crystal, space group, case, theory, result
Ag2CdGaF8, P2/m, -, r²SCAN, NV (300 K) 5.3e+20 cm⁻³; spacing between the uppermost valence band and the next one of like spin 0.22 eV; depth of the opposite-spin valence-band top below the VBM 0.37 eV
AuGeTe₃, C2/m, -, r2SCAN+rVV10, free-carrier plasma frequency 2.50 eV; Fermi velocity vF (rms) 5.07 ×10⁵ m/s; product of resistivity and mean free path 42.1 ×10⁻¹⁶ Ω m²; minimum unscreened plasma frequency 1.12 eV; highest plasma frequency ωp in any direction 3.17 eV; ρ × λ (best axis) 28.6 ×10⁻¹⁶ Ω m²
Sr₂Au₄In₃Ga, P4̄m2, -, r²SCAN, ε′(633 nm) -16; imaginary part of the dielectric function at 633 nm 16
U5Ge4, P63/mcm, -, r²SCAN, average volume of uranium atoms by Bader partitioning 22.7 Å³; average volume of germanium atoms by Bader partitioning 23.6 Å³
Rb₃CeBi₂Te₆, C2/m, -, r2SCAN+rVV10, mean atoms-in-molecules (AIM) charge on Rb 0.77 e; mean atoms-in-molecules (AIM) charge on Ce 1.72 e; mean atoms-in-molecules (AIM) charge on Bi 0.91 e; mean atoms-in-molecules (AIM) charge on Te -0.98 e
KTlCeBr6, P42nm, -, r2SCAN+rVV10, calculated energy gap 1.0 eV
Mo₂Ni₅Ir₂, P1̄, -, r²SCAN, imaginary part of the interband dielectric function at 3 eV 26; imaginary part of the interband dielectric function at 5 eV 7.8
ZrZnGe₂, P4/nmm, -, r²SCAN, G-modulus 71.5 GPa; Young's modulus 177 GPa; Poisson ratio 0.24; calculated density 7.28 g/cm^3; bulk modulus of elasticity 110 GPa; elastic anisotropy (universal index) 0.30
La₄RuIr, C2/c, 99Ru Mössbauer resonance, r²SCAN, Ru IS vs. Ru metal 0.23 mm/s; electric quadrupole interaction parameter eQV_zz for ruthenium 0.40 mm/s; Vzz(Ru) 5.16 ×10²¹ V/m²; asymmetry parameter of the electric field gradient at Ru 0.01
CsK₂PuO₅, Immm, -, r²SCAN, enthalpy of formation -2.3 eV atom⁻¹
Sr₃Ta₅O₁₅, P4/mbm, -, r²SCAN, electronic density of states N(EF) with SO coupling 0.11 per eV per atom
RbLiPuBr₅, C2/c, -, r2SCAN+U, Pu spin moment magnitude (with SOC) 4.66 μB; total spin moment (SOC included) 4.86 μB per formula unit